Te substituting for P in Ti2PBi (P63/mmc) (1 in 8) was studied in rev-vdW-DF2, where its DOS near E_F (about ±0.4 eV) equals 0.541 states/eV per atom.